Computed values

r2SCAN+rVV10 predicts that hexagonal C in P6_3/mmc (graphite-type structure, uniaxial tension along [2-1-10], all other stress components relaxed) has a transverse strain (along [0001], at 15% tensile strain) of -0.1 %, a transverse strain (along [0001], at 17.5% tensile strain) of -0.4 %, a transverse strain (along [0001], at 18.8% tensile strain) of -0.7 %, a transverse strain (along [0001], at 19.4% tensile strain) of -1.0 %, a transverse strain (along [0001], at 20% tensile strain) of -0.6 % and a transverse strain (along [0001], at 22.5% tensile strain) of -0.9 %.